First-principles data

* the aqueous cleavage of the Si-O bond of Si(CH3)(OH)2-OSiH3 (a cluster model of a low-k organosilicate) by H3PO4, 1 further explicit water, etchant at 1 mol/L, associative path: ωB97M-V/C-PCM//B3LYP-D4 (remark: this method missed its lab check) free energy of the pre-reaction complex with respect to the isolated reactants at 25 °C 16.7 kJ/mol, Gibbs energy of activation for TS1 measured from the separated reactants (Si-O formation and H transfer, 25 °C) 97.4 kJ/mol, ΔG of the adduct intermediate with respect to the separate reactants at 25 °C 59.7 kJ/mol, ΔG(isolated reactants → transition state 2) for cleavage of the Si–O bond at 25 °C 62.8 kJ/mol, ΔG of the product complex vs. separated reactants (25 °C) 18.0 kJ/mol
* aqueous Ti-O scission with F⁻ as the etching species (Ti(OH)3-OTi(OH)3 cluster for TiO2), microsolvated by 6 extra waters, 1 mol/L etchant, metal binds the entering ligand first: ωB97M-V/SMD//B3LYP-D4 (remark: this method missed its lab check; includes the metal's uptake of water; the metal may hold too few waters; forms with a further bridge, which can be much lower, were left out) free energy of the pre-reaction complex with respect to the isolated reactants at 25 °C -3.7 kJ/mol, ΔG‡(TS1) vs. separated reactants (Ti–F formation, 25 °C) 0.8 kJ/mol, Gibbs energy with respect to the infinitely separated reactants of the intermediate with the bond intact and a new group other than water coordinated to the metal at 25 °C -27.3 kJ/mol, ΔG(isolated reactants → transition state 2) for cleavage of the Ti–O bond at 25 °C 8.9 kJ/mol, ΔG of the product complex vs. separated reactants (25 °C) -3.1 kJ/mol
* IrSi (space group Pnma), Na migration by the vacancy mechanism, on Si's site, paired with a vacancy of Si, axes b < a < c: r2SCAN meta-GGA (remark: this method missed its lab check; may not be converged with the cell's size; an upper bound) Ea for diffusion at constant cv 0.81 eV
* amorphous InGaZnO4 of low density (4.75 g/cm³), hydroxyl's O at interstitial H (charge +1): LAK with a full core hole on r2SCAN geometries (remark: such values missed their lab check; a learned potential made the glass; some sites aren't minima in HSE06; some sites include a lasting rearrangement of the glass) ⟨ΔE_centroid⟩ (O K-edge XAS, same atom with defect minus without, mean over the 3 sites bonded to 2 In and 1 Ga) 1.12 eV, average defect-induced shift in the spectral centroid of the O K edge, same atom with and without the defect, for the 3 absorbing sites bonded to 3 In 1.02 eV, ⟨ΔE_centroid⟩ (O K-edge XAS, same atom with defect minus without, mean over the 3 sites bonded to 1 In and 1 Ga) 0.92 eV, per-atom defect-induced shift of the O K-edge centroid, averaged over the 4 O sites coordinated by 1 In, 1 Ga and 1 Zn 0.79 eV, ⟨ΔE_centroid⟩ (O K-edge XAS, same atom with defect minus without, mean over the 7 sites bonded to 1 In and 2 Zn) 0.86 eV
* InSb (F-43m) with Bi on 3.12% of the Sb sites (4.5×10²⁰ cm⁻³), periodic array of neutral dopants, at the undoped r2SCAN+rVV10 lattice, no spin-orbit coupling: HSE06 on r2SCAN geometries (remark: not checked against measurements) ratio of doped to pristine conduction band velocity where EF would lie with one electron per dopant, corrected for the array's zone folding 1.01, spectral weight of the unfolded conduction band at the hypothetical EF for n = N_dopant 99 %, Bi character of the conduction band at the Fermi level corresponding to one electron per dopant 1.6 %, host CB weight on the substitution site before doping (at EF for one electron per dopant) 1.5 %
* [GeOF(OH)]²⁻ in aqueous solution, trigonal pyramidal, spin multiplicity 1: ωB97M-V/SMD//B3LYP-D4 with 12 explicit outer waters intrinsic atomic orbital charge summed over the explicit outer waters -0.74 e
* a single Ru adatom at an A step (with a square microfacet), with Co in every third site of its edge, of Ru(0001): RPBE (remark: the same calculation in r2SCAN+rVV10 missed its lab check on metal adatoms; functionals disagree on its spin; the added element's arrangement is assumed) Ead at the lower side of the step edge (isolated-atom reference, negative = stable) -5.682 eV
* first intermediate in the aqueous cleavage of the Si-N bond of Si(NH2)3-NHBH2 (a cluster model of SiBN) by water (helped by H3PO4), 3 further explicit waters, etchant at 1 mol/L, associative path; at this point: adduct: ωB97M-V/SMD//B3LYP-D4 Si–N(leaving group) Wiberg bond index 0.70, IAO net charge q(Si) of the central atom 1.73 e, partial charge on the leaving nitrogen from intrinsic atomic orbital analysis -0.94 e, Wiberg bond order (WBO) of the new silicon–oxygen bond 0.41